DFT results

crystal; space group; case; functional; remark; formation energy per atom [eV per atom]; experiment
BaAgVTe3; P21/m, monoclinic; -; GGA-PBEsol; -; -0.70; -
MgTiO3; P-1; -; SevenNet-l3i5 (machine-learned potential); -; -2.88; MgTiO3 (geikielite, rhombohedral, R-3): formation enthalpy = -1573 kJ/mol (298 K)
GeCr2VSeS5; P1, triclinic; -; MACE-MPA-0 (machine-learned potential); -; -0.55; -
K4Cd2PbSn; Amm2; -; PET-OMAD-S (machine-learned potential); -; -0.19; -
Sr6Te3S2Se; C2, monoclinic; -; HSE; -; -2.08; -
CoCuSnBi; P3m1, trigonal; -; HSE; doubtful: it includes the strain energy of another functional's geometry; 0.21; -
Sc3AuGa2; P4/mmm, tetragonal; -; HSE; doubtful: it includes the strain energy of another functional's geometry; -0.70; -
NbRh5In4; P4/mmm; -; GGA-PBEsol; -; -0.42; -
Ti2Cr; I4/mmm, tetragonal; -; r2SCAN+rVV10; -; 0.16; -
ordered In0.25Ga0.75SbSeTe2; Pm, monoclinic; -; PET-OMAD-S (machine-learned potential); doubtful: it includes the strain energy of another functional's geometry; -0.20; -
Rb2VSe5; C2, monoclinic; -; HSE; not the ground state; -0.90; -
YNi2SiP; I4mm; -; WC; doubtful: it includes the strain energy of another functional's geometry; -1.05; -
Hf2CS; R3m, rhombohedral; -; AM05; -; -1.39; -
Si3Ge4; C2/m, monoclinic; -; r²SCAN; -; 0.01; -
melilite-type Sr2ZnGe2OS6; -; -; r²SCAN; -; -1.47; -
VAs4; C2/c; -; HSE; doubtful: it includes the strain energy of another functional's geometry; -0.17; -
Pt4ZnAu3; Fmm2, orthorhombic; -; r2SCAN+SOC; -; -0.09; -
Ba4PdAu; C2/c, monoclinic; -; HSE; doubtful: it includes the strain energy of another functional's geometry; -0.49; -
Cu3Si; Pm-3m, cubic; -; PET-OMAD-S (machine-learned potential); -; -0.11; Cu3Si (phase not stated): formation enthalpy = -13.6 kJ/mol
Rb2GeClBr3; Immm, orthorhombic; -; optB88-vdW; -; -1.75; -
FeAsSe; P21/c; -; DFT-LDA; doubtful: it includes the strain energy of another functional's geometry; -0.39; -
ScAlV2O8; I-4m2, tetragonal; -; r²SCAN; -; -2.88; -
MgCu2SiSTe3; Cm; -; BEEF-vdW; -; -0.36; -
ScTaO4; P2/m, monoclinic; two-dimensional (2D) nanosheet, 1 monolayer; DFT-LDA; doubtful: it includes the strain energy of another functional's geometry; -3.32; -
BaCu4P2; C2/m, monoclinic; -; MS0; doubtful: it includes the strain energy of another functional's geometry; -0.40; -
Pb2SBr2; Cmcm, orthorhombic; two-dimensional (2D) nanosheet, 1 monolayer; r2SCAN+rVV10; -; -0.89; -
Nb3Mo5; Im-3m, cubic; -; GGA-PBEsol; -; -0.12; -
Y3AuZn2Ga3; P-62m; -; r²SCAN; -; -0.67; -
K2Pd2CoS4; Fmmm, orthorhombic; -; r²SCAN; -; -0.84; -
ordered In0.4Ga0.6P0.8As0.2; Imm2, orthorhombic; -; r²SCAN; doubtful: it includes the strain energy of another functional's geometry; -0.42; -
Pt5Cu3; R-3m, rhombohedral; -; BEEF-vdW; -; -0.14; -
K2TlFeO4; I-4; -; HSE; not the ground state; -1.36; -